θ-Al2O3 (C2/m, no. 12), Va(Al)–Va(O) complex, charge -2, spin 1/2, on the Al site with 4 O at a mean 1.77 Å and the O site with 3 Al at a mean 1.83 Å, about Cs symmetry, nucleus: Al with 5 O at 1.85 to 1.99 Å, with the most spin, mean of 2 alike by DD-PBE0 on HSE06 geometries => ²⁷Al CQ 5.87 MHz, Voronoi spin population of the atom 0.306 electrons
wurtzite AlN, O(N)–Va(Al) complex, charge +1, spin 3/2, about Cs symmetry, nucleus: Al with 4 N at 1.87 to 1.89 Å, 1.89 Å from the atom with the most spin, mean of 2 alike by PBEsol on HSE06 geometries (remark: a state with opposed spins is lower; the ground state is unsure) => ²⁷Al CQ 4.02 MHz, Voronoi spin population of the atom 0.002 electrons
o-HfO2 (Pca2_1, no. 29), Al(Hf) defect, charge 0, spin 1/2, about C1 symmetry, nucleus: Al with 6 O at 1.91 to 2.01 Å, part of the defect, 1.97 Å from the atom with the most spin by HSE06 (remark: a lower, rearranged state exists; the electron may be partly the host's own) => ²⁷Al CQ 3.19 MHz, ηQ 0.65, Voronoi spin population of the atom -0.009 electrons, s-orbital spin population in the atom's PAW sphere -0.003 electrons, atomic p spin population ρp (PAW sphere) -0.004 electrons, integrated d spin density inside the atomic PAW sphere -0.001 electrons
diamond cubic Si (Fd-3m, no. 227), Al(Si)–O(i) complex, charge 0, spin 1/2, about Cs symmetry, nucleus: Al with 1 O at 1.69 Å and 3 Si at 2.39 to 2.55 Å, part of the defect, 2.55 Å from the atom with the most spin by DD-PBE0 on HSE06 geometries (remark: this charge is never the stable one; probably depends on the cell's size; sensitive to the k-mesh) => ²⁷Al CQ 13.3 MHz, Voronoi spin population of the atom 0.096 electrons
wurtzite GaN (P6_3mc, no. 186), Al(Ga)–N(i) complex, charge +1, spin 1, about Cs symmetry, nucleus: Al with 4 N at 1.85 to 1.90 Å, part of the defect, 2.69 Å from the atom with the most spin by HSE06 => ²⁷Al CQ 13.5 MHz, ηQ 0.26, Voronoi spin population of the atom 0.037 electrons, s-orbital spin population in the atom's PAW sphere 0.006 electrons, atomic p spin population ρp (PAW sphere) 0.014 electrons, integrated d spin density inside the atomic PAW sphere 0.011 electrons